Computed values

With optB88-vdW//rev-vdW-DF2, we obtain for the reaction Al(acac)(CH3)* → Al(acac)* + CH3* on Rh(211) (acac: acetylacetonate) (remark: the same calculation in rev-vdW-DF2 missed its lab check) an intrinsic activation energy of the surface step, from the adsorbed reactant of 0.13 eV. With ωB97X-D3(BJ), we obtain for gaseous SnCl2(AsH3)⁺ (doublet, cation of: (arsine)dichlorotin) a Sn partial atomic charge (Hirshfeld) of 0.59 e, a net charge on each Cl atom from Hirshfeld population analysis of -0.08 e, a Hirshfeld charge on the arsine ligand of 0.57 e, a Sn Hirshfeld spin population of 0.57, a Hirshfeld spin on each Cl of 0.15 and a Hirshfeld spin population on the arsine ligand of 0.13.